DFT results

titanium-doped tetragonal-phase Hf₀.₅Zr₀.₅O₂ (P42/nmc), doping level 6.25% of cation sites (epitaxially strained to the (111) plane of the polar phase at +1% biaxial strain, in its own lowest-energy orientation, single Hf₁₅Zr₁₅Ti₂O₆₄ SQS) was studied in r²SCAN+rVV10 (remark: the tetragonal cell is distorted, and is tetragonal only on average), where its mean Born charge of titanium equals 5.22 e, its mean Born charge of hafnium equals 5.30 e, its mean Born charge of zirconium equals 5.40 e and its mean Born charge of oxygen equals -2.67 e. the step in which adsorbed C₂H₂ and adsorbed O react to give adsorbed CHC and adsorbed OH on Ru(0001) was studied in RPBE//rev-vdW-DF2 (remark: not checked against measurements), where its Δ_rE for separately adsorbed species equals 0.66 eV. An O atom (neighbours Ga at 1.81 Å (which has 4 O), Zn at 1.86 Å (3 O), Zn at 2.03 Å (4 O); 3.14 Å from the defect) at an O vacancy (charge 0; the missing O was bonded to 1 In, 1 Ga and 1 Zn; nearest metals In at 1.6 Å, Ga at 1.7 Å, Zn at 2.2 Å, Zn at 3.0 Å and Ga at 3.6 Å) in InGaZnO₄ in the amorphous state was studied in r²SCAN ΔSCF (remark: not checked against measurements; a learned potential made the glass), where its O 1s XPS binding energy shift vs. the mean over O atoms in the defect-free film equals -0.23 eV. Within harmonic transition-state theory on rev-vdW-DF2, the reaction SiH2CH2CHCH2* → CH2CHCH2* + SiH2* on Si-terminated PtSi(011) (axes b < a < c) (remark: this method missed its lab check on barriers) is found to have a log10 of the forward rate coefficient in s⁻¹ at 200 °C of 5.7, a log10 of the forward rate coefficient in s⁻¹ at 300 °C of 7.2, a log10 of the forward rate coefficient in s⁻¹ at 400 °C of 8.2 and a log10 of the reverse rate constant in s⁻¹ at 300 °C, per site at unit coverages of 8.0. Ge2H6 adsorbed on amorphous SiO₂ with 4.1 OH/nm² (1.45 nm² slab cell, gas phase at 10 Pa) was studied in transition-state theory on ωB97M-V//r²SCAN+rVV10 (remark: not checked against measurements; one patch of a glass that a learned potential made; the slab has a lower form), where its log10 θ_eq of the intact molecule at 250 °C, neglecting reactions equals -6.9. Fe(C₄H₄O₆)(H₂O)₄⁺ (aq) (octahedral, sextet, ligand bound by 1 alcohol O and 1 carboxyl O, protonated at alcohol O and carboxyl O; ligand, in any protonation state: L-tartrate) was studied in ωB97M-V/SMD//B3LYP-D4 with no outer waters, where its ε_HOMO equals -10.208 eV, its LUMO energy level (E_LUMO, potentially a diffuse state) equals -1.356 eV, its continuum solvation free energy ΔG_solv equals -419.2 kJ mol⁻¹ and its dipole moment (origin at the center of mass) equals 20.61 D. an extra La atom in hydrogenated amorphous silicon carbide (SiC:H) with 42% H (charge +1, mean over cells) was studied in r²SCAN+rVV10 on r²SCAN geometries (remark: not checked against measurements; the glass is a bond-switching model; a lower path may be missing), where its barrier to diffuse 10 Å from its lowest-energy site equals 2.95 eV. Fe on Hf's site in monoclinic HfO2 (space group P21/c) (charge 0, spin 2, about C1 symmetry, nucleus: Fe with 6 O at 1.82 to 2.26 Å, part of the defect and with the most spin) was studied in r²SCAN on HSE06 geometries (remark: the ground state is unsure), where its spin density integrated over the atom's Voronoi cell equals 3.546 electrons. an antiparallel bilayer of PtSe2 on ZrS2 in AbC AcB stacking (sites lettered from the bottom, anions in capitals, strained to a common lattice) was studied in rev-vdW-DF2 (remark: not checked against measurements), where its electrostatic potential offset between vacuum plateaus (top minus bottom) equals 25.7 mV, its interlayer shear mode of rigid layers equals 16.6 cm-1 and its rigid-layer LBM frequency equals 34.4 cm-1. Bis(ethylcyclopentadienyl)ruthenium adsorbed on a full inhibitor layer of acetic acid (bound by AcOH + OH* → C2H3O2* + H2O; 3.9 per nm²), less one molecule per cell, on amorphous Ta₂O₅ with 4.7 OH/nm² (simulation cell cross-section 1.27 nm²) was studied in optB88-vdW//r²SCAN+rVV10 (remark: not checked against measurements; includes a rearrangement of the surface; one patch of a glass that a learned potential made; the slab has a lower form), where its energy change on adsorption of the intact molecule (negative if bound) equals -1.70 eV. Within HSE06+rVV10 on r²SCAN+rVV10 geometries, one Mn atom on free-standing pristine monolayer 1H-WSe2 (remark: the same calculation in r2SCAN+rVV10 missed its lab check) is found to have a −ΔE_ads at the most stable site, relative to the free atom of 0.27 eV and a penetration transition-state energy vs. free atom of 1.16 eV. Within r²SCAN+rVV10, cubic zinc-blende Zn₀.₆₇Mg₀.₃₃O with Ga substituted on 12.5% of the cation sites and 6.25% of the cation sites left vacant for charge compensation (zero pressure, one Zn₂₃Mg₁₆Ga₆O₄₈ SQS) is found to have an average Bader charge per Zn atom of 1.27 e, an average Bader charge per Mg atom of 1.73 e, an average Bader charge per Ga atom of 1.90 e and an average Bader charge per O atom of -1.42 e.